## RP-phase Ca<sub>3</sub>Hf<sub>2</sub>O<sub>7</sub>, (001) film at +2% biaxial strain, space group Cmc21, the ideal Ruddlesden-Popper cell's axes a ≤ b
PBEsol results
remark: not checked against measurements
average a-axis polar displacement of hafnium atoms: 0.046 Å
average Hf polar off-centering along b: 0.046 Å
mean polar off-centring of hafnium along the c axis: 0.000 Å
P<sub>ionic</sub> from formal oxidation states: 14.7 μC/cm²

## perovskite-type SrHfO<sub>3</sub> in which aluminum replaces 1 of the hafnium atoms and fluorine replaces 1 of the oxygen atoms in 8 formula units, lowest-energy config. found, stress = 0, SG P1, pseudocubic a ≤ b ≤ c
LDA results
remark: not checked against measurements; includes local shifts around the defects
average a-axis polar displacement of hafnium atoms: 0.000 Å
average Hf polar off-centering along b: 0.006 Å
mean polar off-centring of hafnium along the c axis: 0.029 Å
P<sub>ionic</sub> from formal oxidation states: 2.4 μC/cm²